Calculated properties

Within RPBE, diffusion of the pair of substitutional S and a vacancy on Sc sites along the Σ5 (210)[001] symmetric tilt grain boundary in L12 Al3Sc (remark: not checked against measurements) is found to have an energy of the defect at the boundary minus that of the same defect in bulk Al3Sc of -1.15 eV.